Formula  Symmetry  System  Functional  Remark  Result
copper  Fm3̄m, no. 225  (111) cleavage through a layer of interstitial H, 4.52 H per nm² or 1 per 4 primitive cells of the plane, neutral cell, cut between atomic planes 2.06 Å apart  r²SCAN+rVV10 on r²SCAN geometries  not checked against measurements  rigid ΔW_sep per H atom (doped minus pure crystal) -0.67 eV; rigid-block cohesive strength estimated at the separation of maximum traction in r2SCAN 21.5 GPa; relative change in peak traction compared with the pure crystal, estimated at the r2SCAN peak opening -10.8 %
a free-standing (001) film of 12 cation layers cut from tetragonal (P42/nmc) ZrO2  -  indexed on a 3.6 × 3.6 × 5.2 Å cell, bare  r²SCAN+rVV10  not checked against measurements  bond length averaged over cation layer 1 as counted from each of the two surfaces 2.055 Å; bond length averaged over cation layer 2 as counted from each of the two surfaces 2.119 Å; bond length averaged over cation layer 3 as counted from each of the two surfaces 2.142 Å; bond length averaged over cation layer 4 as counted from each of the two surfaces 2.150 Å; bond length averaged over cation layer 5 as counted from each of the two surfaces 2.153 Å; bond length averaged over cation layer 6 as counted from each of the two surfaces 2.154 Å
anatase-type TiO₂ containing 1 oxygen vacancy and 1 Ti-site Ca for every 16 formula units  -  lowest arrangement found, stress-free, space group P1, the ideal anatase cell's axes a ≤ b, single domain at 0 K and fixed strain  PBEsol  the same calculation in r2SCAN+rVV10 missed its lab check; functionals give different space groups; the cell is polar, so this may be a frozen ferroelectric's response  effective k value along a over ±1 MV/cm 60.3; induced polarization along the a axis at 1 MV/cm for the stiffer field polarity 5.17 μC cm⁻²; dielectric energy density under 1 MV/cm applied in the less polarizable sense along a 2.52 J/cm³; induced polarization P_ind (1 MV/cm, E ∥ a, softer sense) 5.34 μC cm⁻²; energy storage density (ESD) at 1 MV/cm in the softer of the ±a directions 2.60 J/cm³
the reaction CHNH* → HCN* + H* on Al-terminated Al3Ti(110)  -  -  rev-vdW-DF2  not checked against measurements  ΔEr (each adsorbed species calculated separately) -0.06 eV
dimolybdenum nitride  I4₁/amd, no. 141  Ni solute, rich limits set by the pure elements or spontaneous vacancies, ignoring other compounds  r2SCAN  not checked against measurements; the host's order may not be its lowest; the perfect host can distort, which makes this less sure; a lower, rearranged form of the interstitial may be missing; this route is in doubt  equilibrium interstitial diffusion activation energy Q in the Mo-rich limit, measured from its lowest-energy site 4.37 eV; equilibrium interstitial diffusion activation energy Q in the N-rich limit, measured from its lowest-energy site 4.39 eV
polar orthorhombic (Pca21) Hf0.5Zr0.5O2 with La on 6.25% of the cation sites and compensating vacancies on 1.56% of the O sites  -  (111) film at -1% biaxial strain, one quasi-random Hf15Zr15La2O63 cell  r2SCAN  not checked against measurements  calculated band gap (counting any defect levels) 4.00 eV
Yb-doped polar orthorhombic ZrO₂ (Pca2₁) with Yb on 6.25% of cation sites and charge-compensating vacancies on 1.56% of O sites  -  stress-free, one quasi-random Zr30Yb2O63 cell, uniform polarization reversal with oxygen crossing the cation planes, through Pbcm  r²SCAN+rVV10  this method missed its lab check; real films switch at far lower fields  forward intrinsic coercive field (maximum-slope estimate from the switching path) 15.3 MV/cm; intrinsic switching field from the maximum slope of the energy path, backward 14.1 MV/cm
F⁺ ejection from gaseous CF₃OCF=CF₂ under electron impact (products: CF₃OCFCF + F⁺ + 2 e⁻)  -  parent molecule: perfluoro(methyl vinyl ether)  PBE0-D3(BJ)//ωB97X-D3(BJ)  -  thermochemical threshold Eth(0 K) 22.81 eV
Be–Br pair (neutral atoms, isolated)  -  lowest electronic state found, relative to the separate atoms  scalar-relativistic r²SCAN  not checked against measurements  interatomic potential energy U(r) at r = 0.35 Å 855.5 eV; interatomic potential energy U(r) at r = 0.4 Å 622.7 eV; interatomic potential energy U(r) at r = 0.45 Å 455.2 eV; interatomic potential energy U(r) at r = 0.5 Å 336.3 eV; interatomic potential energy U(r) at r = 0.6 Å 193.0 eV; interatomic potential energy U(r) at r = 0.7 Å 118.6 eV
BH2F adsorbed on Mo(111)  -  -  r²SCAN+rVV10//rev-vdW-DF2  the same calculation in rev-vdW-DF2 missed its lab check  chemisorption or physisorption energy (negative if bound) -2.25 eV; ΔE_form with BH₃, HF and H₂ gases as the energy reference -3.67 eV
Ge-Ge scission by OH⁻(aq) (Ge model cluster: GeH(OH)₂-GeH₃)  -  3 further explicit waters, etchant at 1 mol/L, associative path  r²SCAN-D4/SMD//B3LYP-D4  this method missed its lab check  Gibbs free energy of association of the separated reactants into the reactant complex at 25 °C 9.3 kJ/mol; Gibbs energy of activation Δ‡G for TS1 measured from the isolated reactants (formation of the Ge-O bond, 25 °C) 31.5 kJ/mol; ΔG for forming the first intermediate, an adduct, from the separate reactants at 25 °C 23.6 kJ/mol; free energy of the second transition state (Ge–Ge bond breaking) with respect to the isolated reactants at 25 °C 61.9 kJ/mol; G_rel of intermediate 2 after bond scission and attachment of a new group to the center (25 °C, reference: separated reactants) 45.1 kJ/mol; free energy of the H-transfer transition state TS3 relative to the isolated reactants at 25 °C 57.7 kJ/mol
CaAuBi  P6₃mc, no. 186  r2SCAN structure  HSE06 + Boltzmann transport with a constant mean free path  the same calculation in r2SCAN missed its lab check; without dispersion, so weakly bound layers or chains may lie too far apart; its Fermi surface is small, so slight doping could change this greatly; the mean Hall coefficient's sign depends on the scattering that is assumed; so anisotropic that a polycrystal's value can lie far from the mean  low-field ordinary Hall constant at 295 K for a field applied along the a direction (positive if hole-like) 100 ×10⁻¹⁰ m³/C; low-field ordinary Hall coeff. (295 K, B ∥ c, n-type negative) -98.9 ×10⁻¹⁰ m³/C; orientationally averaged weak-field ordinary Hall coefficient at 295 K 33.8 ×10⁻¹⁰ m³/C
CuAl(110)  C2/m, no. 12  outer planes as cut: Cu/Al/Al/Al at depths of 0.0/0.5/0.9/1.4 Å, axes: 12.1 × 4.1 × 6.9 Å  rev-vdW-DF2  not checked against measurements  surface energy σ (at mid-range chemical potentials) 1.70 J/m^2; surface energy σ (Al-poor limit) 1.72 J/m^2; surface energy σ (Al-rich limit) 1.68 J/m^2
β-silicon nitride  -  Os_Si defect, net spin 1 μB at charge -1 and 0 μB at charge -2, in a metastable form at charge -1  DD-r²SCAN + one-dimensional multiphonon theory with HSE06 coupling  one charge is never the lowest (negative U); the spin is unsure; from an extrapolated curve; other routes probably dominate; such values missed their lab check badly, and real capture can be far faster  direct MPE hole capture cross section at 300 K (initial charge -2) 7.9e-20 cm²
a-InGaZnO₄ model prepared by cooling at 270 K/ps  -  O atom (bonded to 2 Ga and 1 Zn; to 2 Ga and 2 Zn without the defect; 2.62 Å from the defect) at an O vacancy holding one H (charge +1; as H on metal; the missing O was bonded to 1 In, 1 Ga and 1 Zn; nearest metals Ga at 1.8 Å, Zn at 1.9 Å, In at 2.2 Å, Zn at 3.2 Å and Ga at 3.2 Å)  r2SCAN  not checked against measurements; a learned potential made the glass; without the cell's charged background, about 0.2 eV higher per unit of positive charge; with the core hole its sign may differ  O 1s binding energy shift without final-state effects, relative to the O average in the defect-free film 0.67 eV; ΔEB(O 1s, initial state) with respect to the same site in the defect-free cell 0.27 eV
gas-phase oxidative addition Ru(tmm)(CO)2 + SiH2Cl2 → Ru(SiH2Cl)(tmm)Cl(CO)2  -  tmm: trimethylenemethane  PBE0-D3(BJ)//ωB97X-D3(BJ)  the same calculation in ωB97M-V missed its lab check on transition metals' reaction enthalpies  ΔH_rxn at 298 K -32.7 kJ/mol
a shorted capacitor of tetragonal (P4mm) BaTiO3 (001) between VN(001) electrodes  -  17 cation planes thick, ending in TiO2, rock-salt VN strained to fit the film, abrupt single-domain model  PBEsol on r²SCAN+rVV10 geometries  not checked against measurements; carriers spilled into the film in r2SCAN+rVV10, so barriers and fields reflect a pinned band edge, not the interface  electric field across the film thickness (negative when opposing the polarisation) -0.3 MV/cm
the third transition state in the aqueous cleavage of the Si-O bond of Si(OSiH3)(OH)2-OSiH3 (a cluster model of SiO2) by water (helped by H2SO4)  -  3 further explicit waters, etchant at 1 mol/L, its parts already together, associative path; at this point: Si-O breaks and H transfer  B3LYP-D4/C-PCM  -  length of the Si–O bond to the leaving group 2.287 Å; magnitude of the unstable-mode frequency 154 cm⁻¹
cleavage of adsorbed Zn(C₂H₅)(hfac) into surface-bound Zn(C₂H₅) and hexafluoroacetylacetonate fragments on Rh(111)  -  hfac: hexafluoroacetylacetonate  rev-vdW-DF2  -  d(Zn–O) at the transition state for the bond being cleaved 2.70 Å; ν‡ (magnitude of the imaginary frequency, fixed slab) 28 cm⁻¹; net Bader charge on the adsorbate in the activated complex -0.72 e; ΔZPE‡ (forward) 0.00 eV
Sn-substituted perovskite BaTiO₃ (4 Sn on Ti sites per 8 formula units)  -  one quasi-random cell, stress-free, space group Cc  r²SCAN+rVV10  not checked against measurements  largest oxygen shift from the ideal position 0.08 Å
4H-SiC (space group P6₃mc) in which Te replaces 2.08% of the Si atoms (1.0×10²¹ cm⁻³)  -  periodic array of neutral dopants, site beside 4 C (hexagonal), at the undoped r2SCAN lattice, site symmetry 3m, no spin-orbit coupling  HSE06 on r²SCAN geometries  not checked against measurements; another form is close in energy, and other methods may prefer it  calculated energy gap between the highest occupied and lowest unoccupied bands of the doped cell on the k-point mesh 0.988 eV
gas-phase reaction BiH2(OiPr) → BiH + iPrOH  -  -  transition-state theory on CCSD(T)//PBE0-D3(BJ)  not checked against measurements; the products need a change of spin  log10(k∞/s⁻¹) at 200 °C -2.8; log10(k∞/s⁻¹) at 300 °C 0.0; log10(k∞/s⁻¹) at 400 °C 2.0
an extra Sb atom in amorphous SiO2  -  charge 0, mean over cells' lowest sites  r²SCAN+rVV10 on r²SCAN geometries  not checked against measurements; a learned potential made the glass  solution energy with respect to elemental bulk Sb 2.44 eV; insertion energy relative to an isolated Sb atom -0.35 eV
aqueous reaction H2O2 + H15FOSi10 (SMILES O[Si]1(F)[SiH]2[SiH2][SiH]3[SiH2][SiH]([SiH2]2)[SiH2][SiH]1[SiH2]3) → H2O + H15FO2Si10 (SMILES O[Si]1(F)O[SiH]2[SiH2][SiH]3[SiH2][SiH]([SiH2]2)[SiH2][SiH]1[SiH2]3)  -  undissociated molecules at 1 mol/L in pure water, no explicit solvent  ωB97M-V/SMD//B3LYP-D4  checked against only a few measurements  reaction Gibbs energy ΔrG at 25 °C -516.9 kJ/mol; Eel(products) − Eel(reactants) -532.4 kJ/mol